{"formula": "FePt₃O₈", "sg": "P6₃mc, No. 186", "xc": "DFT (r2SCAN)", "bulk over shear modulus": 2.01, "longitudinal sound speed [km/s]": 4.81, "transverse sound speed [km/s]": 2.63, "mean sound speed [km/s]": 2.93, "Debye temperature [K]": 385, "minimum lattice thermal conductivity [W/(m K)]": 1.1}
{"formula": "TiCoIrIn", "sg": "F4̄3m, No. 216", "xc": "DFT (r2SCAN)", "remark": "metallic, and in good metals electrons carry most of the heat", "bulk over shear modulus": 2.54, "longitudinal sound speed [km/s]": 5.01, "transverse sound speed [km/s]": 2.54, "mean sound speed [km/s]": 2.85, "Debye temperature [K]": 344, "minimum lattice thermal conductivity [W/(m K)]": 0.92}